Simulation summary

DFT (r2SCAN) gives cubic Ir1 P1 Zr1 (space group F4̄3m) an energy of formation of -1.1 eV/atom. DFT (r2SCAN) predicts that orthorhombic Bi1 Hg1 Rb2 (space group Cmcm) has an energy of formation of -0.3 eV/atom. vdW-DF-cx predicts that trigonal N1 Nb1 V1 (space group P31m) (remark: doubtful: it includes the strain energy of another functional's geometry) has an energy of formation of -1.2 eV/atom. vdW-DF3-opt2 predicts that tetragonal ordered Sn₀.₃Si₀.₇ (space group I4̄m2) has an energy of formation of 0.1 eV/atom. hybrid DFT (HSE06) predicts that SiGe (space group P-6m2) (remark: doubtful: it includes the strain energy of another functional's geometry) has an energy of formation of 0.0 eV/atom. vdW-DF predicts that rhombohedral ordered Sn₀.₁₂₅Ge₀.₁₂₅Si₀.₇₅ (space group R3) (remark: doubtful: it includes the strain energy of another functional's geometry) has an energy of formation of 0.3 eV/atom. DFT (LDA) gives tetragonal Ca2 Mg1 N1 Sb1 (space group P4/mmm) an energy of formation of -1.3 eV/atom. SOGGA predicts that monoclinic As2 Ca2 Cd2 P1 Sb1 Sr2 (space group Cm) has an energy of formation of -0.9 eV/atom.